Calculated properties

At the MEAM (force field) level, a CoPt4(10-11) slab [#166] (7.1 Å film) shows a specific surface energy of 2.2 J/m2. At the PBEsol level, an AlCuNi(110) slab [#107] (6.2 Å film) shows a specific surface energy of 1.6 J/m2. At the LDA level, a Ge2Sr(11-20) slab [#166] (4.1 Å film) (remark: doubtful: it includes the strain energy of another functional's geometry) shows a specific surface energy of 0.7 J/m2. At the PET-OMat-S (machine-learned potential) level, an Al5Co4Rh(101) slab [#123] (11.2 Å film) shows a specific surface energy of 2.5 J/m2. At the BEEF-vdW level, a HfN5Zr5(100) slab [#12] (14.5 Å film) (remark: doubtful: it includes the strain energy of another functional's geometry) shows a specific surface energy of 2.7 J/m2. At the r²SCAN level, a CN3Nb3Ti(11-20) slab [#160] (4.6 Å film) (remark: doubtful: it includes the strain energy of another functional's geometry) shows a specific surface energy of 2.8 J/m2. According to HSE06, a Rh8Sb2Zr(001) slab [#71] (6.1 Å film) (remark: doubtful: it includes the strain energy of another functional's geometry) has a specific surface energy of 1.9 J/m2. According to r2SCAN+SOC, an AgPt3(11-20) slab [#166] (5.5 Å film) (remark: doubtful: it includes the strain energy of another functional's geometry) has a specific surface energy of 1.9 J/m2.